Simulation summary

| Formula | Space group | System | Theory | Remark | Result |
|---|---|---|---|---|---|
| TiMoWO9 | P4mm, No. 99 | - | HSE06 | - | net magnetic moment 0.17 μB per atom |
| Ba2Ir2Al7Sn | P2/m, No. 10 | - | PBEsol | - | volume 21.3 Å³ per atom |
| LuTiTaO6 | P-31c | - | HSE06+BSE | doubtful | binding energy of the lowest direct exciton 0.721 eV; energy of the lowest bright exciton 4.393 eV; refractive index at 589 nm with excitons 2.305 |
| Sr2SiO4 | I4/mmm | - | PBEsol | - | elastic Debye temperature 577.4 K |
| Cm3CdO4 | R-3m, No. 166 | - | PBEsol+SOC | - | net magnetic moment 0.00 μB per atom |
| Fe2Sn | P-3m1, No. 164 | - | PET-OMat-S (machine-learned potential) | - | shear modulus (Hill average) 33.89 GPa; Young's modulus (Hill average) 91.78 GPa; elastic constant C11 187.8 GPa; elastic constant C12 62.98 GPa; elastic constant C13 66.80 GPa; elastic constant C33 173.8 GPa |
| SrCaS2O8 | R-3 | +1.6% uniaxial strain along [0001] | r2SCAN | - | volume 12.9 Å³ per atom |
| Y3MnAl3SiGe | P-6, No. 174 | spins alternating (10-11) planes | HISS | - | density of states within about 0.4 eV of the Fermi level 0.238 states/eV per atom; largest spin moment on one atom 3.879 μB |
| Ba2CoAgN | P4/mmm, No. 123 | - | r2SCAN | - | volume 23.7 Å³ per atom |
| C6H15Cl3CuN2O | Pna2_1, No. 33 | - | optB88-vdW+U | - | largest spin moment on one atom 0.604 μB |
| COS | R3m, No. 160 | at 8 GPa | DD-r2SCANH | - | calculated band gap 6.37 eV |
| CrTi2NbN4 | Cm, No. 8 | spins up-up-down | r2SCAN | - | spin polarisation near the Fermi level -0.22 %; largest spin moment on one atom 2.289 μB |
| EuHCl | P4/nmm | -0.5% uniaxial strain along [110] | PBE0 | - | net magnetic moment 2.33 μB per atom |
| SnGe5 | P2_1/m, No. 11 | +1.5% biaxial strain in the (001) plane | MACE-MPA-0 (machine-learned potential) | - | volume 25.7 Å³ per atom |
| Ag9Zn | Pmmm, No. 47 | - | HSE06 | doubtful: the k-mesh, or the interpolation on it, may be too coarse | density of states within about 0.2 eV of the Fermi level 0.243 states/eV per atom |
| TiCoAl | P-62m, No. 189 | - | PBEsol | - | net magnetic moment 0.03 μB per atom |
| Y6Sb5S | C2/m, No. 12 | - | r2SCAN | - | formation energy -1.54 eV per atom |
| Zr4MoGa3 | I4/mcm, No. 140 | at 16 GPa | HSE12s | - | density of states within about 0.4 eV of the Fermi level 0.704 states/eV per atom |
| In7P5As2 | I-4m2 | +3% biaxial strain in the (100) plane | HSE06 | - | calculated band gap 0.59 eV |
| Pb3Cd2S3Te2 | R3m, No. 160 | +1.5% uniaxial strain along [1-100] | HSE06 | - | volume 27.0 Å³ per atom |
| Mn3Ni | I4/mmm, No. 139 | - | PBEsol+DMFT | - | calculated band gap 0.00 eV |
| GaAl3N3Sb | P3m1, No. 156 | - | r2SCAN-L | - | calculated band gap 0.00 eV |
| K3NiO2 | P4_2/mnm, No. 136 | -3% biaxial strain in the (110) plane | r2SCAN | - | net magnetic moment 0.17 μB per atom |
| AgPd2Zn | P4/mmm | started as P4/mmm | HSE06 | - | lowest optical phonon at the zone centre (negative if imaginary) 109.0 cm⁻¹ |
| AlCoNiCu | Pmmm, No. 47 | - | SevenNet-0 (machine-learned potential) | doubtful: it relaxed to a cell whose proportions differ from the given one's by over 8% | formation energy -0.26 eV per atom |
| ZnAl4As4S | R3m, No. 160 | -1.2% biaxial strain in the (0001) plane | MACE-MPA-0+D3(BJ) (machine-learned potential) | - | energy relative to the unstrained cell 3.182 meV/atom; mean in-plane stress, positive in tension -1.935 GPa |
| Ca2Co2O5 | P4/mmm, No. 123 | - | PBEsol+SOC | not the ground state; doubtful | net magnetic moment 0.33 μB per atom |
| InBi | P4/nmm, No. 129 | -1.2% biaxial strain in the (100) plane | MS0 | - | mean in-plane stress, positive in tension -0.760 GPa |
| TiMnTe4 | C2/m, No. 12 | at 8 GPa | optB88-vdW | - | density of states within about 0.2 eV of the Fermi level 0.542 states/eV per atom; spin polarisation near the Fermi level 17.45 %; largest spin moment on one atom 2.965 μB |
| Hg4SeS3 | Cmmm, No. 65 | - | PBEsol | - | formation energy -0.06 eV per atom |
| Y2AsTe | R-3m, No. 166 | - | TM | doubtful | density of states within about 0.2 eV of the Fermi level 0.371 states/eV per atom; mean Fermi velocity 6.179 10⁵ m/s |
| Ru3Ni2Al5 | P2/m, No. 10 | +0.75% biaxial strain in the (001) plane | MACE-MPA-0 (machine-learned potential) | - | energy relative to the unstrained cell 1.506 meV/atom; mean in-plane stress, positive in tension 2.439 GPa |